Calculated properties

Compound, System, Method, Combined IAO charge of all outer-sphere H2O molecules [e]
aqueous species BOF3²⁻, "tetrahedral, singlet", ωB97M-V/SMD//B3LYP-D4 with 12 explicit outer waters, -0.49
[PdCl(OH)(H2O)2](aq), "square planar, singlet", ωB97M-V/SMD//B3LYP-D4 with 12 explicit outer waters, 0.05